Computed values

Crystal	Space group	System	Method	Remark	Result
AbA Ca-stacked BP on WSSe, with the WSSe atomic planes S, W, Se from the bottom up	-	stacking sequence read from the bottom up, capital letters denote anions, lattice-matched by strain	rev-vdW-DF2 with spin-orbit coupling	not checked against measurements	valence band maximum relative to the vacuum above (at K) -4.886 eV; share of the valence band maximum on layer 1 from the bottom 92 %; share of the valence band maximum on layer 2 from the bottom 8 %; conduction band minimum relative to the vacuum above (at K) -4.385 eV; share of the conduction band minimum on layer 1 from the bottom 5 %; share of the conduction band minimum on layer 2 from the bottom 95 %
amorphous InGaZnO₄ with a surface OH density of 6.9 nm⁻²	-	C atom (in C4H13N2OSn; bonded to 3 H and N; C-N 1.48 Å; one of 2 alike) of the adsorbed product of the step O-Sn(NMe2)3* + H2O → O-Sn(NMe2)2(OH)* + HNMe2 (earlier: Sn(NMe2)4 binds at O-H and loses NMe2 as HNMe2), coverage 0.86 × 10¹⁴ cm⁻²	r2SCAN ΔSCF on r2SCAN+rVV10 geometries	its lab check passed, but had no case like this; one small patch, and a learned potential made the glass; the surface is metastable, as it has a lower form; the product may have lower forms	core-level C 1s binding energy (from the vacuum level of the adsorbate-free surface, calibrated to one measured line) 290.16 eV
amorphous In-Zn oxide (In:Zn = 1:5)	-	Zn atom (bonded to 4 O; 2.05 Å from the defect) at an O vacancy with one H 4.0 Å away (charge -1; as H on metal; the missing O was bonded to 4 Zn; the metals nearest to the vacant site are In at 1.9 Å, Zn at 2.0 Å, Zn at 2.0 Å, Zn at 2.0 Å and In at 3.2 Å)	r2SCAN	not checked against measurements; a learned potential made the glass; it may ionize in a larger cell; metals trap two of the electrons, and in HSE06 such forms are almost never as stable as charge +1; without the cell's charged background, about 0.2 eV higher per unit of positive charge; with the core hole its sign may differ	initial-state Zn 1s binding-energy shift (relative to its element's mean in the defect-free film) 0.27 eV; initial-state Zn 1s binding-energy shift (relative to the same atom without the defect) 0.19 eV
clean Ir(111)	-	band of the antisymmetric deformation of CH3 bonded to C (4 modes per cell) at the reacting site after the step ZnEt* → Zn* + Et* (earlier: ZnEt2 dissociates at its bond to Et), simulation cell of 1.0 nm²	r2SCAN+rVV10	such values missed their lab check in r2SCAN+rVV10; noisy force constants; the product may have lower forms	harmonic wavenumber (intensity-weighted mean) 1444 cm-1; harmonic wavenumber with D in place of H 1050 cm-1
(100)-oriented LiF surface	-	ligand transfer F* + Al(NMe2)3 → NMe2* + AlF(NMe2)2, which hands NMe2 to a top Li atom (originally bonded to 5 F), cell area 1.18 nm²	RPBE//r2SCAN+rVV10	not checked against measurements	adsorption energy before reaction (negative if bound) 0.20 eV; reaction energy (from the separated reactants to the separated products, in the surface's lowest form found) 1.87 eV
OH-covered monoclinic HfO₂(1̄11) (2.3 terminal OH nm⁻², 2.3 bridging OH nm⁻²)	-	band of the antisymmetric deformation of CH3 bonded to In (4 modes per cell) at the reacting site after the step O-H* + InMe3 → O-InMe2* + CH4, simulation cell of 1.3 nm²	rev-vdW-DF2	such values missed their lab check in r2SCAN+rVV10; the product may have lower forms	harmonic wavenumber (intensity-weighted mean) 1398 cm-1
4H-CSi	-	B on the Si site paired with S on the C site, 4H polytype, charge 0, spin 1/2, on the hexagonal site of C and the hexagonal site of Si, about Cs symmetry, nucleus: C with 4 Si at 1.84 to 1.89 Å, 1.84 Å from the atom with the most spin	r2SCAN on HSE06 geometries	the cell is far too small for this state; sensitive to the k-mesh	net spin on the atom (in its Voronoi cell) 0.017 electrons
near-interface Ga vacancy, HfO₂ on (110) GaAs	-	d = 5.0 Å from interface 2 into GaAs, bottom (110) face of GaAs facing HfO₂, 4-fold As coordination	HSE06	one site in one model; the defect moves or rebonds away from this site; a broken-symmetry spin state; this method missed its lab check	effective correlation energy U (charge 0) -0.55 eV; effective correlation energy U (charge -1) 0.09 eV
clean Pd(111)	-	ordered monolayer of the thiol C4H10S (R-SH → RS* + ½ H2, R = butyl), packing density 5.09 molecules/nm², 1 per supercell	optB88-vdW on rev-vdW-DF2 geometries	not checked against measurements; r2SCAN+rVV10's magnetism here may be an artefact; noisy by about 0.05 eV	work function of the uncoated surface 5.59 eV
amorphous Ga-Zn oxide (Ga:Zn = 1:5)	-	Zn atom (bonded to 4 O; to 5 O without the defect; 3.11 Å from the defect) at interstitial H (charge +1; as a hydroxyl; nearest metals Zn at 2.3 Å, Zn at 2.3 Å, Zn at 2.4 Å, Zn at 2.6 Å and Zn at 2.9 Å)	r2SCAN	such values missed their lab check; a learned potential made the glass; the sign means little, as η is near 1	quadrupole coupling C_Q of ⁶⁷Zn 9.2 MHz; field-gradient asymmetry η 0.91
the gas-phase dissociation BMe2(acac)⁺ → BMe(acac) + CH3⁺	-	acac: acetylacetonato	ωB97M-V//ωB97X-D3(BJ)	not checked against measurements	dissociation energy at 0 K 4.02 eV
reaction RhO(cod)* → Rh(cod)* + O* on Rh(100)	-	cod: 1,5-cyclooctadiene	rev-vdW-DF2	this method puts whole depositions too far uphill	reaction energy (each species adsorbed separately) -0.07 eV
shorted capacitor of polar (Pca21) Hf0.5Zr0.5O2 (001) on Ti-ended TiN(111) and under Nb-ended NbN(111)	-	8 cation planes thick, ordered alloy, rock-salt TiN and rock-salt NbN strained to fit the film, abrupt single-domain model, polarization counted from cubic fluorite, at the bottom electrode	PBEsol with a finer k-mesh on r2SCAN+rVV10 geometries	the same calculation in r2SCAN+rVV10 missed its lab check; an electrode reconstructed; a band edge may be pinned at the Fermi level; electrons in the film probably pin an interface's barrier; includes any change in the interface's bonding	change in the electron barrier on polarization switching (pointing away from the electrode minus toward it) 0.38 eV
O₃PbZr	No. 55	Be on the Zr site	DD-RSH-CAM	this charge state isn't settled	distance from the Be atom to its nearest neighbour, O (charge 0) 1.54 Å; displacement of the Be atom from the lattice site (charge 0) 1.10 Å; distance from the Be atom to its nearest neighbour, O (charge -1) 1.54 Å; displacement of the Be atom from the lattice site (charge -1) 1.08 Å; distance from the Be atom to its nearest neighbour, O (charge -2) 1.56 Å; displacement of the Be atom from the lattice site (charge -2) 1.05 Å
second transition state for breaking the Si-N bond between Si(OH)F₂ and NHSiH₃ by HF plus H₃PO₄ in water, in a cluster model of silicon nitride	-	3 further explicit waters, etchant at 1 mol/L, its parts already together, associative path; at this point: H transfer	B3LYP-D4/C-PCM	-	Si-N distance (bond to the leaving group) 1.783 Å; magnitude of the imaginary frequency 916 cm-1
wurtzite AlN	No. 186	Ge on the Al site paired with Zr on the Al site, charge -1, spin 1/2, about Cs symmetry, nucleus: Zr with 4 N at 2.01 to 2.28 Å and 1 Ge at 2.60 Å, part of the defect and with the most spin	HSE06	-	net spin on the atom (in its Voronoi cell) 0.478 electrons; net s spin on the atom (in its PAW sphere) 0.030 electrons; net d spin on the atom (in its PAW sphere) 0.301 electrons; net f spin on the atom (in its PAW sphere) 0.001 electrons
C	No. 227	substitutional N atom paired with a substitutional N atom, charge 0, D3d symmetry, atom: one of the defect's two N, with 3 C as neighbours	PBEsol at r2SCAN's lattice	-	single-atom (Einstein) wavenumber (stiffest axis, with all other atoms held) 1003 cm-1
Si₂Ti	No. 63	interstitial Nb	PBEsol on r2SCAN geometries	not checked against measurements; it pushes an atom of Ti off its site	solution energy (against bulk Nb) 4.53 eV
bare (100)-oriented germanium surface with asymmetric dimers in a primitive (2×2) pattern	-	O atom (in OH; bonded to H, and to Ge of the surface) of the adsorbed product of the step H2O → OH* + H* (H2O dissociates at a bond to H), coverage 0.78 × 10¹⁴ cm⁻²	PBEsol ΔSCF on r2SCAN+rVV10 geometries	the product may have lower forms	core-level O 1s binding energy (from the vacuum level of the adsorbate-free surface, calibrated to one measured line) 536.06 eV
amorphous In-Zn oxide (In:Zn = 1:3)	-	Zn atom (bonded to 4 O; 3.07 Å from the defect) at an O vacancy holding one H (charge -1; as H on metal; the missing O was bonded to 1 In and 3 Zn; nearest metals Zn at 1.9 Å, Zn at 2.0 Å, Zn at 2.1 Å, In at 2.2 Å and Zn at 3.1 Å)	r2SCAN	not checked against measurements; a learned potential made the glass; it may ionize in a larger cell; metals trap two of the electrons, and in HSE06 such forms are almost never as stable as charge +1; without the cell's charged background, about 0.2 eV higher per unit of positive charge; with the core hole its sign may differ	initial-state Zn 1s binding-energy shift (relative to its element's mean in the defect-free film) -0.18 eV; initial-state Zn 1s binding-energy shift (relative to the same atom without the defect) 0.17 eV
gaseous V(SH)	-	name: (sulfanyl)vanadium	binary-encounter-Bethe (BEB) theory on G0W0 levels//ωB97X-D3(BJ)	not checked against measurements	total electron-impact ionization cross section at 50 eV 9.80 Å²; total electron-impact ionization cross section at 70 eV 9.89 Å²; total electron-impact ionization cross section at 100 eV 9.37 Å²; total electron-impact ionization cross section at 200 eV 7.29 Å²; total electron-impact ionization cross section at 500 eV 4.28 Å²; total electron-impact ionization cross section at 1000 eV 2.59 Å²
amorphous In-Ga-Zn oxide (In:Ga:Zn = 3:1:2)	-	O atom (bonded to 2 In and 1 Ga; 3.48 Å from the defect) at interstitial H (charge +1; as a hydroxyl; nearest metals Zn at 2.3 Å, Zn at 2.5 Å, Zn at 2.8 Å, Ga at 3.1 Å and Zn at 3.1 Å)	HSE06 on r2SCAN geometries	such values missed their lab check; a learned potential made the glass	quadrupole coupling C_Q of ¹⁷O 3.63 MHz
NTa₂	No. 164	free-standing 2.45 nm thick (0001) film, 15-atomic-layer slab, both surfaces Ta-terminated, unrelaxed spacing of 1.26 Å to the subsurface N layer, T = 300 K, transport along [11̄00]	PBEsol + non-self-consistent spin-orbit coupling on rescaled r2SCAN geometries	not checked against measurements	ballistic conductance per width 16.1 G₀/nm; ballistic conductance per cross-sectional area 0.511 ×10¹⁵ S/m²; ratio to the bulk's ballistic conductance per area 0.775; ratio to the bulk's conductivity (at the same constant relaxation time) 0.638
rhombohedral BaTiO3	R3m	Ta on Ti's site	r2SCAN with HSE06 band edges + a polaron self-interaction correction	spin-orbit coupling matters here, and is left out; less sure for a partly filled d or f shell; the host's gap is unsure; this method missed its lab check	transition level above valence band (+1/0) 3.53 eV; transition level below conduction band (+1/0) 0.43 eV